| Formula | System | Theory | Remark | Result |
|---|---|---|---|---|
| c-Si | In-Ga pair (In_Si–Ga_Si), charge 0, atom: Si with 3 Si at 2.32 to 2.36 Å and 1 In at 2.51 Å, 2.5 Å from the defect | r²SCAN ΔSCF | such values missed their lab check; one k-point can split like atoms by about 0.3 eV; the frozen core may make Si's shifts 10 to 20% too large | Si 2p BE shift vs. pristine crystal -0.41 eV; Si 2p initial-state CLS vs. defect-free bulk -0.32 eV; core-hole screening component of the silicon 2p XPS chemical shift vs. the defect-free crystal -0.09 eV |
| SiO2 film on (11-20)-oriented 4H-SiC | Si atom (bonded to 1 F at 1.58 Å and 3 C at 1.83 to 1.87 Å; bonded to the added F; 0.7 Å into the 4H-SiC from the interface) at a Si dangling bond (backed by three C) with added F (charge +1; spin moment 1 μB; at the interface) in a stack | r²SCAN ΔSCF on HSE06 geometries | atoms' shifts narrowly missed their lab check; one small model of the interface; the mean of any spin-split line; includes a wider rearrangement of the stack; the frozen core made Si's shifts 12% too large in test molecules | Si 2p core-level shift (CLS) referenced to the average binding energy inside the 4H-SiC with the defect absent 1.14 eV |
| (001) silicon with a nitrided SiO2 dielectric | Si atom (bonded to 1 H at 1.49 Å and 3 Si at 2.33 to 2.36 Å; 0.6 Å into the Si from the interface) in a stack | PBEsol ΔSCF on HSE06 geometries | atoms' shifts narrowly missed their lab check; one small model of the interface; the frozen core made Si's shifts 12% too large in test molecules | Si 2p core-electron binding energy shift (ΔCEBE), with the average inside the silicon set to zero 0.11 eV; Si 2p binding-energy shift in the initial-state approximation, referenced to the mean line inside the silicon -0.27 eV; ΔBE(Si 2p) from final-state screening (vs. silicon interior average) 0.38 eV |